{"compound": "Pd₂Ni₂GeTi", "space_group": "P4mm", "method": "r²SCAN", "calculated density [g cm⁻³]": 8.973, "average nearest-neighbor distance [Å]": 2.440, "unit-cell parameter a [Å]": 3.610, "unit-cell parameter c [Å]": 6.399, "⟨dNN⟩ (Ti site, 9-fold coordination) [Å]": 2.530}
{"compound": "MgGa₂Se₂S₂", "space_group": "C2", "system": "at the lattice parameters of MgAl₂Se₂S₂", "method": "WC", "remark": "doubtful", "hole effective mass mh* harmonically averaged over directions [m₀]": 0.837}
{"compound": "hexagonal niobium diboride", "system": "sheared by +4.5% between the [11-20] and [0001] axes", "method": "r²SCAN", "computed band gap [eV]": 0.00, "experiment": "unstrained NbB2 (AlB2 type, P6/mmm): band gap 0 eV (a metal, no gap)"}
{"compound": "AuSbAs", "space_group": "P2₁3", "method": "PBEsol+SOC", "atomic volume [Å3/atom]": 22.1}
{"compound": "Fe₆Mg₂SnPb₃", "space_group": "Imm2", "system": "at 9 gigapascals", "method": "GGA-PBEsol", "net magnetization [μ_B/atom]": 0.88}
{"compound": "KCs₃I₄", "space_group": "Cmmm", "method": "GGA-PBEsol", "atomic volume [Å3/atom]": 52.8}
{"compound": "KLaSn₂O₆", "space_group": "I-42m", "method": "r²SCAN", "computed smallest direct gap [eV]": 2.421}
{"compound": "Rb₂Al₂Se₃S", "space_group": "Pm", "method": "GGA-PBEsol", "formation energy from the elements [eV per atom]": -1.15}